First-principles data

Rb$_{2}$GdYSe$_{4}$ (P$\bar{3}$m1); r²SCAN+rVV10; electron effective mass in the ab plane 0.59 m_0; m$_{e}$* along c 0.86 m_0
Ni$_{3}$(AsO$_{4}$)$_{2}$ (nickel(II) arsenate) (P$\bar{1}$); r²SCAN+U; effective mass m$_{n}$* for electrons 19° away from [1$\bar{1}$$\bar{1}$] 0.41 m_0; effective mass m$_{n}$* for electrons 22° away from [11$\bar{1}$] 0.42 m_0; effective mass m$_{n}$* for electrons 16° away from [1$\bar{1}$1] 0.43 m_0
Bi$_{2}$O$_{2}$(SeO$_{4}$) (Ccce); r²SCAN; m$_{e}$* along c 0.35 m_0; electron effective mass along a 0.36 m_0; electron effective mass along [010] 2.8 m_0
Ba$_{3}$U$_{2}$SnS$_{9}$ (P$\bar{3}$m1); r²SCAN+rVV10; electron effective mass in the ab plane 9.5 m_0; m$_{e}$* along c 9.1 m_0